Simulation summary

compound & case & method & remark & result \\
\hline
MoO$_{2}$Cl$_{2}$/Si-terminated Mo$_{3}$Si(110) with an I precoverage of 5.9 nm⁻² & 1.35 nm² surface supercell & r2SCAN+rVV10//rev-vdW-DF2 & the same calculation in rev-vdW-DF2 missed its lab check on clean surfaces & adsorption energy (negative if bound) -0.79 eV \\
rutile TiO$_{2}$ & Mg$_\text{Ti}$-H$_\text{i}$ complex, charge -1, atom: Mg with 6 O at 2.02 to 2.07 Å, part of the defect & HSE06 ΔSCF on r2SCAN geometries & such values missed their lab check, which had only other elements; the frozen core may make Mg's shifts 10 to 20% too large & core-level Mg 2p binding-energy shift (relative to Mg on Ti's site at charge -2) 0.06 eV \\
the reaction H2* → 2 H* on Si-terminated NiSi2(111) precovered with 13.0 Si per nm² & 1.15 nm² cell & optB88-vdW//rev-vdW-DF2 & not checked against measurements & reaction energy (each species adsorbed separately) -0.61 eV \\
fully F-covered Si(111) (one terminal F per top Si) & Cl atom (bonded to Si of the surface) of reacted BCl3 (split into BCl2F (with F from the slab, with no bond to the surface) and Cl (on Si)), 0.87 nm⁻² coverage & r2SCAN+rVV10 & an idealized termination; other products may be lower & bond length Cl-Si (to the surface) 2.06 Å; height above the adsorbate-free surface's top heavy atom 0.5 Å \\
MoO$_{2}$Cl$_{2}$ on a hydroxylated MgO(111) slab, bridging OH density 13.1 nm⁻² & coverage 1.09 × 10¹⁴ cm⁻², molecular state & r2SCAN+rVV10 & a bond of the surface opens & deformation energy of the surface 1.14 eV; deformation energy of the adsorbate 1.35 eV; interaction energy of the deformed adsorbate and surface -3.75 eV; nonlocal dispersion term of the adsorption energy -0.34 eV; zero-point energy change on adsorption 0.03 eV; highest harmonic wavenumber of the adsorbate 985 cm-1 \\
aqueous oxidation of the Si-Sb bond of SiH2(OH)-SbH2 (a cluster model of antimony-doped silicon) by H2O2 with HF & 3 extra explicit H2O, preassociated etchant at 1 mol/L, concerted oxidation & r2SCAN-D4/SMD//B3LYP-D4 & this method missed its lab check; the change with temperature is unreliable & log10 of the Eyring rate per bond in s⁻¹ (80 °C, 1 mol/L of preassociated etchant) 2.8 \\
amorphous Hf2Si2O5N2 & one Ar atom, at one cell's bottleneck, in a ring of 1 Hf, 5 Si, 4 N and 2 O atoms, centred 2.06 Å from the nearest atom of the undisturbed glass, closest contact Ar to O 2.43 Å & rev-vdW-DF2 on r2SCAN+rVV10 geometries & not checked against measurements; a learned potential made the glass; the energy may include a settling of the glass & barrier to diffusion (highest point of the easiest path through the glass, relative to the lowest site) 2.65 eV \\
first transition state in the aqueous cleavage of the Si-N bond of Si(CH3)3-NHSiH3 (a cluster model of SiCN) by two HF & 3 further explicit waters, etchant at 1 mol/L, its parts already together, associative path; at this point: Si-F forms and H transfer & ωB97M-V/SMD//B3LYP-D4 & - & Si-N Wiberg bond order (bond to the leaving group) 0.48; intrinsic atomic orbital charge on the central Si 1.49 e; intrinsic atomic orbital charge on the leaving N -0.94 e; Si-F Wiberg bond order (forming bond) 0.18 \\
amorphous In-Ga-O with In:Ga = 2:1 & O atom (bonded to 2 In and 1 Ga; 3.05 Å from the defect) at interstitial H (charge +1; as a hydroxyl; nearest metals In at 2.5 Å, Ga at 2.6 Å, In at 2.6 Å, Ga at 2.8 Å and In at 2.8 Å) & r²SCAN & not checked against measurements; a learned potential made the glass; without the cell's charged background, about 0.2 eV higher per unit of positive charge; with the core hole its sign may differ & initial-state O 1s binding-energy shift (relative to its element's mean in the defect-free film) 0.08 eV; initial-state O 1s binding-energy shift (relative to the same atom without the defect) 0.00 eV \\
gas-phase ion-pair formation e⁻ + Hf(NMe2)3(OSiH3) → Hf(NMe2)2(OSiH3)⁺ + NMe2⁻ + e⁻ & - & ωB97M-V//ωB97X-D3(BJ) & not checked against measurements & thermochemical threshold energy at 0 K 9.31 eV \\
Ge & Ru$_\text{Ge}$, at the measured lattice, charge -1, spin 1/2, about C3v symmetry, nucleus: Ge with 4 Ge at 2.45 Å, 4.08 Å from the atom with the most spin, mean of 3 alike & DD-PBE0 on HSE06 geometries & sensitive to the k-mesh; rough, as it's sensitive to the k-mesh; the isotropic part lacks core polarization & isotropic ⁷³Ge hyperfine coupling a -42.8 MHz; axial ⁷³Ge hyperfine coupling b (A∥ = a + 2b) -1.05 MHz \\
surface-hydroxylated m-HfO$_{2}$($\bar{1}$11) (2.3 OH_t and 2.3 OH_br per nm²) & surface Hf atom (bonded to 6 O, and to O of the adsorbate; 1.6 Å below the adsorbate-free surface's top heavy atom) beside the adsorbed product of the step O-H* + VOCl3 → O-VOCl2* + HCl, 0.76 nm⁻² coverage & HSE06 ΔSCF on r2SCAN+rVV10 geometries & its lab check passed, but had no case like this; its calibration, in a metal, may not carry over; the product may have lower forms; less sure for a transition metal in a compound & core-level Hf 4f7/2 binding energy (from the vacuum level of the adsorbate-free surface, calibrated to one measured line) 21.43 eV \\